DFT results

| Formula | Method | Remark | Formation energy E_f with respect to gaseous CH4, H2O and H2 [eV] |
|---|---|---|---|
| CHCC(O)CHCCC_ads on iridium (211) | r2SCAN+rVV10//rev-vdW-DF2 | the same calculation in rev-vdW-DF2 missed its lab check | 9.35 |